## Sn2InMgBa [#119]
PBEsol+SOC results
calculated electronic band gap: 0.00 eV

## T′-La2CuO4 [I4/mmm], -2.25% biaxial strain in the (100) plane, other dimensions held
HISS results
calculated electronic band gap: 0.00 eV

## In4SeS5 [Cm]
RS-DDH results
calculated electronic band gap: 1.76 eV

## C40 WSi2, uniaxially strained by -0.8% along [11-20]
PBEsol results
calculated electronic band gap: 0.00 eV
experimental value: WSi2 (hexagonal, P6222): band gap 0.4 eV (film, resistivity vs temperature)

## AgIr3Sr2 [#166]
LDA results
calculated electronic band gap: 0.00 eV

## Sr2OI2 [#72], biaxially strained by +2% in the (100) plane, cell otherwise fixed
HSEsol+SOC results
calculated electronic band gap: 3.93 eV

## Al4Zn2Ce2SiGe [#38]
PBEsol+SOC results
calculated electronic band gap: 0.00 eV

## PdPtSc2 [#225]
HSE06 results
calculated electronic band gap: 0.00 eV

## TlYTeS [#12]
PBEsol results
calculated electronic band gap: 1.29 eV

## Sb2SO6 [#15], (010) biaxial strain, ε = -0.75%
mBEEF results
calculated electronic band gap: 3.57 eV

## RbAsS2 [#9]
M06-SX results
calculated electronic band gap: 3.07 eV

## TiMgO3 [#63]
DD-r2SCANH+SOC results
calculated electronic band gap: 4.06 eV
experimental value: TiMgO3 (geikielite, R-3): band gap 3.7 eV